Computed values

Formula & Case & Theory & Remark & Lanthanum-139 principal hyperfine constant closest to zero [MHz] & Middle eigenvalue of the ¹³⁹La hyperfine interaction tensor (ordered by absolute value) [MHz] & Eigenvalue of the ¹³⁹La hyperfine interaction tensor with the largest absolute value [MHz] \\
\hline
hexagonal La$_{2}$O$_{3}$ & N$_{\mathrm{O}}$-Ge$_{\mathrm{La}}$ complex, charge +3, spin 1/2, on the O site with 4 La at a mean 2.39 Å, about C1 symmetry, nucleus: La with 7 O at 2.30 to 2.82 Å, 3.64 Å from the atom with the most spin & HSE06 & the isotropic part lacks core polarization & 3.43 & 3.54 & 14.7 \\